First-principles data

Compound	System	Theory	Remark	Result
SiO2 on Si3N4	O atom (bonded to 3 Si at 1.74 to 1.96 Å; 4.2 Å from the defect's centre; 1.8 Å into the amorphous SiO2 from the interface) at an O vacancy (charge +2; 5.1 Å into the amorphous SiO2 from the interface) in a stack	HSE06 ΔSCF	atoms' shifts narrowly missed their lab check; one small model of the interface	ΔBE (O 1s, same atom, with defect minus without) 2.88 eV
amorphous InGaZnO4 generated with a cooling rate of 3 K/ps	O atom (neighbours Ga at 1.82 Å (which has 4 O), Zn at 1.92 Å (4 O), In at 2.10 Å (4 O); 2.59 Å from the defect) at an O vacancy with one H 2.1 Å away (charge -1; as H on metal; the missing O was bonded to 2 In, 1 Ga and 1 Zn; the metals nearest to the vacant site are In at 1.3 Å, In at 2.1 Å, Ga at 2.3 Å, Zn at 2.7 Å and Ga at 3.4 Å)	r2SCAN ΔSCF	not checked against measurements; a learned potential made the glass; metals trap two of the electrons, and in HSE06 such forms are almost never as stable as charge +1; without the cell's charged background, about 0.2 eV higher per unit of positive charge	O 1s binding energy relative to the average for oxygen in the defect-free film -0.33 eV